At the DFT (r2SCAN) level, cubic ordered Mg₀.₂₅Hg₀.₇₅Se in P4̄3m shows a density of 6.82 g/cm³, an energy above competing phases of 18 meV/atom and a cohesive energy of 2.20 eV/atom.
According to DFT (r2SCAN), orthorhombic RhPrCa₂ in Pnma has a density of 4.44 g/cm³, an energy above competing phases of 27 meV/atom and a states at Fermi level of 0.56 per eV per atom.
According to DFT (r2SCAN), Fe8In2Si in C2/m has a density of 7.94 g/cm³, an energy above competing phases of 136 meV/atom, a cohesive energy of 4.21 eV/atom and a states at Fermi level of 0.39 per eV per atom.
At the DFT (r2SCAN) level, rhombohedral ordered Hf₀.₂Zr₀.₈C in R3̄m shows a density of 7.73 g/cm³, an energy above competing phases of 2 meV/atom, a cohesive energy of 7.74 eV/atom and a states at Fermi level of 0.13 per eV per atom.
At the rev-vdW-DF2 level, monoclinic PdK₂F₄ in C2/m shows a density of 3.56 g/cm³ and an energy above competing phases of -22 meV/atom.
According to rev-vdW-DF2, trigonal La₂PI₂ in P3̄m1 has a density of 5.35 g/cm³, an energy above competing phases of -49 meV/atom and a states at Fermi level of 0.38 per eV per atom.
At the r2SCAN+U level, Li3UO4 in I4/mmm shows a density of 6.41 g/cm³ and an energy above competing phases of -35 meV/atom.
At the hybrid DFT (HSE06) level, Sn3Te4 in Pm-3m shows a density of 6.29 g/cm³ and an energy above competing phases of 176 meV/atom.
According to DFT (r2SCAN), cubic TiCr₃N₄ in Pm3̄m has a density of 5.95 g/cm³, an energy above competing phases of 30 meV/atom and a states at Fermi level of 0.22 per eV per atom.
At the DFT (PBEsol) level, Li2Sr2Ge3 in Cmcm shows a density of 4.26 g/cm³, an energy above competing phases of 19 meV/atom and a states at Fermi level of 0.44 per eV per atom.
At the DFT (r2SCAN) level, orthorhombic GaNiV₂ in Immm shows a density of 7.46 g/cm³, an energy above competing phases of 1 meV/atom, a cohesive energy of 4.51 eV/atom and a states at Fermi level of 0.67 per eV per atom.
At the r2SCAN+rVV10 level, orthorhombic Cu₃TeSe₄ in Cmmm shows a density of 7.00 g/cm³, an energy above competing phases of 128 meV/atom, a cohesive energy of 3.23 eV/atom and a states at Fermi level of 0.53 per eV per atom.
At the DFT (r2SCAN) level, YCu2 in Imma shows a density of 6.77 g/cm³, an energy above competing phases of -17 meV/atom, a cohesive energy of 4.22 eV/atom and a states at Fermi level of 0.60 per eV per atom.
According to r2SCAN+rVV10, orthorhombic ZnBaS₂ in Pnma has a density of 4.53 g/cm³, an energy above competing phases of 27 meV/atom and a cohesive energy of 4.22 eV/atom.
At the DFT (r2SCAN) level, rhombohedral W₃Ta₄Ti in R3m shows a density of 16.25 g/cm³, an energy above competing phases of 54 meV/atom, a cohesive energy of 7.58 eV/atom and a states at Fermi level of 0.99 per eV per atom.
At the DFT (r2SCAN) level, cubic WNa₂O₄ in Fd3̄m shows a density of 5.20 g/cm³, an energy above competing phases of -78 meV/atom and a cohesive energy of 5.41 eV/atom.
As measured, FeY2SbO7 (pyrochlore, Fd-3m) has a density of 5.811 g/cm³ (powder, calculated from X-ray cell). At the DFT (r2SCAN) level, orthorhombic FeY₂SbO₇ in Imma shows a density of 5.80 g/cm³, an energy above competing phases of 10 meV/atom and a cohesive energy of 5.93 eV/atom.
According to DFT (r2SCAN), orthorhombic ordered Cu₃Sn₀.₅Ge₀.₅ in Pmm2 has a density of 8.99 g/cm³, an energy above competing phases of 35 meV/atom, a cohesive energy of 3.78 eV/atom and a states at Fermi level of 0.25 per eV per atom.
Experiment gives InP (F-43m) a cohesive energy of 155.7 kcal/mol (298 K). Experiment gives InP (cubic -43m, F-43m) a density of 4.787 g/cm³. According to DFT (r2SCAN), wurtzite InP in P63mc has a density of 4.70 g/cm³, an energy above competing phases of -277 meV/atom and a cohesive energy of 3.27 eV/atom.
At the DFT (r2SCAN) level, cubic Ni₃MgC in Pm3̄m shows a density of 6.51 g/cm³, an energy above competing phases of 53 meV/atom, a cohesive energy of 4.77 eV/atom and a states at Fermi level of 0.96 per eV per atom.
According to DFT (r2SCAN), monoclinic Mg₆Se₅S in C2/m has a density of 3.98 g/cm³, an energy above competing phases of 18 meV/atom and a cohesive energy of 3.65 eV/atom.
According to DFT (r2SCAN), LaScTeO6 in P312 has a density of 5.33 g/cm³, an energy above competing phases of 9 meV/atom and a cohesive energy of 5.74 eV/atom.
According to r2SCAN+U, tetragonal Cu₂Ag₂O₃ in I4₁/amd has a density of 6.99 g/cm³ and an energy above competing phases of -1 meV/atom.
According to DFT (r2SCAN), ScTaGe in P4/nmm has a density of 8.72 g/cm³, an energy above competing phases of -8 meV/atom, a cohesive energy of 5.96 eV/atom and a states at Fermi level of 0.45 per eV per atom.